First-principles data

Crystal & System & Method & Remark & Result \\
\hline
a-InGaZnO4 (low density, 4.75 g/cc) & O atom (bonded to 1 In, 1 Ga and 1 Zn; 3.51 Å from the defect) at interstitial H (charge +1; as a hydroxyl; nearest metals Zn at 2.6 Å, Zn at 2.6 Å and In at 3.1 Å) & HSE06 on r2SCAN geometries & such values missed their lab check; a learned potential made the glass & oxygen-17 quadrupolar coupling C_Q 5.13 MHz \\
amorphous Al2O3 with 7.2 OH per nm² & bis(tert-butylimido)bis(dimethylamido)molybdenum adsorbed on a full inhibitor layer of ethanol (bound by EtOH + OH* → C2H5O* + H2O; 5.4 per nm²), 1.11 nm² cell, gas at 10 Pa & transition-state theory on r2SCAN+rVV10 & not checked against measurements; crowded by its periodic images; one patch of a glass that a learned potential made; the slab has a lower form; with estimated vibrations & log10(equilibrium coverage) of the molecularly adsorbed species at 250 °C, as a fraction of sites and with reactions neglected -8.6 \\
Zn(C2H5)Cl* → ZnCl* + C2H5* on Co(0001) & - & optB88-vdW//rev-vdW-DF2 & the same calculation in rev-vdW-DF2 missed its lab check; only an estimate, as no saddle converged; a reactant or product has no intact minimum & saddle-point energy with respect to the gaseous reactant -1.00 eV \\
elementary step TiF4(ads) + H(ads) → TiF3(ads) + HF(ads) on the Al-terminated (110) surface of Al3Ti & - & optB88-vdW//rev-vdW-DF2 & the same calculation in rev-vdW-DF2 missed its lab check; the saddle is only one stage's, and another may be higher; DFT didn't follow the whole path & activation energy relative to the separately adsorbed reactants 2.40 eV \\
the reaction cyclo[CH2CH2CH2CH2CH2CH2CHCH]* → cyclo[CH2CH2CH2CHCH2CH2CHCH]* + H* on Ru(0001) & - & harmonic transition-state theory on optB88-vdW//rev-vdW-DF2 & the same calculation in rev-vdW-DF2 missed its lab check on barriers & log10 kf(200 °C) in s⁻¹ 4.9; log10 kf(300 °C) in s⁻¹ 6.2; log10 kf(400 °C) in s⁻¹ 7.1; log10 of the reverse rate coefficient in s⁻¹ per surface site at 300 °C, for unit coverages of the reacting species 6.2; log10 of the reaction probability per gas-surface collision at 300 °C 0.0 \\
gas-phase reaction SiH2Br2 → SiHBr2 + H & - & ωB97M-V//PBE0-D3(BJ) & - & bond dissociation enthalpy at 298 K 376.9 kJ mol⁻¹; ΔrG (298 K, 1 bar) 340 kJ mol⁻¹; ΔrG (500 K, 1 bar) 314 kJ mol⁻¹; ΔrG (700 K, 1 bar) 288 kJ mol⁻¹ \\
electron-induced cleavage of a free Pt(C2H4)(CO)2 molecule into neutral Pt(C2H4)(CO), the CO⁺ fragment ion and 2 outgoing electrons & - & B2GP-PLYP-D3(BJ)//ωB97X-D3(BJ) & not checked against measurements & thermochemical reaction threshold ΔE(0 K) 15.44 eV \\
OH-terminated α-cristobalite SiO2(101), 4.9 single SiOH/nm² & reaction O-GaEt2* + H2O → O-GaEt(OH)* + C2H6 (co-reactant's ligand exchange; following O-H* + GaEt3 → O-GaEt2* + C2H6; the grafted Ga is bonded to one O and one OH of the surface), surface supercell of 1.63 nm² & rev-vdW-DF2//r2SCAN+rVV10 & not checked against measurements & E_ads of the unreacted molecule (negative = bound) -0.79 eV; reaction energy after desorption of the gaseous product, relative to the separated reactants -0.66 eV; best-site reaction energy including product desorption, from separated reactants to separated products (best of the sites found) -1.10 eV; energy of the adsorbed products relative to the separated reactants, before desorption -0.83 eV; desorption energy E_des (gaseous product) 0.16 eV \\